Within DFT (r2SCAN), rhombohedral RbNdO₂ in R-3m is found to have a net magnetic moment of 0.75 μB per atom. Within DFT (PBEsol), tetragonal Cr₄Fe₅ in I4/mmm is found to have an elastic constant C13 of 178.2 GPa, an elastic constant C33 of 377.6 GPa, an elastic constant C44 of 131.6 GPa, a largest spin moment on one atom of 2.069 μB, a Poisson's ratio (Hill average) of 0.298 and a longitudinal speed of sound in a polycrystal of 6.871 km/s. Within r2SCAN+SOC, Sb substituting for S (site 3 of 3) in Hg5ZnS3Se3 in P3m1 (1 in 9) (remark: doubtful: it includes the strain energy of another functional's geometry) is found to have a substitution energy of 1.87 eV. monoclinic WMo₃Se₄Te₄ in Cm was studied in HLE16, where its calculated smallest direct gap equals 1.210 eV. A Zr atom occupying a Ti lattice site (ZrTi) in C11b Ti₂Pd (1/18 substitution) was studied in hybrid DFT (HSE06), where its substitution energy equals 0.21 eV. Within DFT (PBEsol), tetragonal YScAuAg in P4mm is found to have a volume of 20.8 Å³ per atom. tetragonal Ti₄NbRu₅(110) surface in P4/mmm (8.7 Å thick) was studied in hybrid DFT (HSE06) (remark: doubtful: it includes the strain energy of another functional's geometry), where its surface energy equals 2.81 J/m². In the lab, undoped SrGa2O4 (phase not stated) shows an optical gap of 4.7 eV (optical absorption). F substituting for O (site 1 of 3) in SrGa2O4 in Ama2 (1 in 24) was studied in BLYP+D3(BJ), where its calculated widest gap near the Fermi level equals 2.850 eV and its calculated gap between filled and empty levels equals 0.000 eV. Within PET-MAD-S 1.6 (machine-learned potential), hexagonal Tl₃OAt in P6₃/mmc (remark: without LO-TO splitting) is found to have a highest zone-center phonon frequency of 304 cm⁻¹. A Si atom occupying a Nb lattice site (SiNb) in β-niobium subcarbide (1/18 substitution) was studied in r2SCAN+SOC (remark: doubtful: it includes the strain energy of another functional's geometry), where its substitution energy equals 2.80 eV. A thin (101)-oriented layer of Rh₅Al (≈11-Å-thick layer, film plane {331} in the underlying cubic frame) was studied in mBEEF, where its density of states within about 0.2 eV of the Fermi level equals 1.140 states/eV per atom. Within hybrid DFT (HSE06), a neutral In vacancy (6-fold site) in Au4In2Sb in P21/m (28-atom cell, from the pure elements) (remark: doubtful: it includes the strain energy of another functional's geometry) is found to have a formation energy of 0.75 eV. rhombohedral Mn₂Fe₄Ni(11-20) surface in R-3m (4.8 Å thick) was studied in DFT (r2SCAN), where its density of states within about 0.2 eV of the Fermi level equals 0.715 states/eV per atom, its spin polarisation near the Fermi level equals -57.82 % and its largest spin moment on one atom equals 4.112 μB. A nanosheet of monoclinic In₂Ga₄Te₃Se₃ in Cm (2-layer-thick film) was studied in HSE06+D3(BJ), where its calculated band gap equals 1.89 eV. Within HSEsol, a nanosheet of orthorhombic BiSbSe₃ in Pmn2₁ (number of layers: 1) (remark: doubtful) is found to have a hole mass (harmonic mean over directions) of 0.519 m_e. rhombohedral HfTa₂NbC₄(11-20) surface in R3m (6.3 Å thick) was studied in DFT (r2SCAN), where its surface energy equals 3.51 J/m². Within DFT (r2SCAN), a Mn atom occupying a Ti lattice site (MnTi) (next to 8 Ga and 4 Ti) in orthorhombic Ti₃Ga₅ in Pmmm (1/12 substitution) is found to have a density of states within about 0.4 eV of the Fermi level of 0.467 states/eV per atom, a spin polarisation near the Fermi level of 3.25 %, a net spin moment of the cell of 2.404 μB and a largest spin moment on one atom of 3.620 μB. Within DFT (r2SCAN), orthorhombic Co₂Pt in Pnma is found to have a volume of 12.5 Å³ per atom. Within DFT (r2SCAN), a Cu atom occupying a Pd lattice site (CuPd) in tetragonal PbPdF₄ in I4/mcm (1/4 substitution) is found to have a lattice constant a of 5.862 Å, a lattice constant c of 10.76 Å, a mean distance from the doped site to its 4 nearest neighbours of 1.901 Å and a change in volume per atom of -1.417 %. trigonal YPd₂ZnGa₂ in P-3m1 was studied in optPBE-vdW, where its density of states within about 0.2 eV of the Fermi level equals 0.439 states/eV per atom. tetragonal Ag₂CuSbSe₄(100) surface in I-42m (11.5 Å thick) was studied in BEEF-vdW, where its work function equals 5.16 eV. Within DFT (PBEsol), orthorhombic Mg₂CdS₂Se(010) surface in Cmc2₁ (7.1 Å thick) is found to have a surface energy of 0.47 J/m². Within HISS, trigonal Fe₂Co₂PtNi(10-10) surface in P-3m1 (14.0 Å thick) (remark: doubtful: the cells may be in different spin or electronic states, so their differences needn't come from the stated change) is found to have a density of states within about 0.2 eV of the Fermi level of 0.168 states/eV per atom and a spin polarisation near the Fermi level of 47.83 %. Within BEEF-vdW, a Ti atom occupying a Mn lattice site (TiMn) in monoclinic MnFeCo₂Ni₄ in C2/m (1/4 substitution) (remark: doubtful: it includes the strain energy of another functional's geometry) is found to have a substitution energy of -1.08 eV. orthorhombic TiVGe(001) surface in Pnma (4.0 Å thick) was studied in DFT (r2SCAN), where its surface energy equals 2.45 J/m². A neutral Mo vacancy (next to 6 Se) in Mo2Se3Te in R3m (24-atom cell, from the pure elements) was studied in vdW-DF-cx (remark: doubtful: it includes the strain energy of another functional's geometry), where its formation energy equals 4.97 eV. trigonal MnNi₃Ga₂(10-10) surface in P-3m1 (3.5 Å thick) was studied in PET-OMat-S (machine-learned potential), where its surface energy equals 1.67 J/m². orthorhombic AuCu₅(100) surface in Cmmm (5.5 Å thick) was studied in hybrid DFT (HSE06), where its work function equals 4.49 eV. cubic Cs₂MnBr₆ in Fm-3m was studied in r2SCAN+rVV10, where its largest spin moment on one atom equals 3.256 μB. Within PET-OMat-S (machine-learned potential), tetragonal La₂Sc₂Sb₂P(100) surface in I4/mmm (9.6 Å thick) is found to have a surface energy of 0.65 J/m². A neutral Ga vacancy in MgPd2Ga in Fm-3m (32-atom cell, from the pure elements) was studied in DFT-LDA (remark: doubtful: it includes the strain energy of another functional's geometry), where its formation energy equals 2.42 eV. Within DFT (PBEsol), hexagonal Co₃NiCu₂(11-20) surface in P-6m2 (6.2 Å thick) is found to have a net magnetic moment of 0.94 μB per atom.